Simulation summary

At the r2SCAN on HSE06 geometries level, substitutional scandium on the aluminum site paired with substitutional germanium on the aluminum site in wurtzite AlN in P63mc, No. 186 (charge 0, spin 1/2, about C1 symmetry, nucleus: Al with 4 N at 1.88 to 1.90 Å, 5.23 Å from the atom with the most spin) (remark: this charge is never the stable one) shows a quadrupole coupling constant CQ(²⁷Al) of 1.78 MHz and a Voronoi spin population of the atom of 0.005 electrons.

At the DD-PBE0 on HSE06 geometries level, substitutional magnesium on the aluminum site paired with substitutional calcium on the aluminum site in sapphire (Al2O3) (charge -1, spin 1/2, about C1 symmetry, nucleus: Al with 6 O at 1.85 to 1.98 Å, 1.85 Å from the atom with the most spin) shows a quadrupole coupling constant CQ(²⁷Al) of -1.84 MHz and a Voronoi spin population of the atom of -0.002 electrons.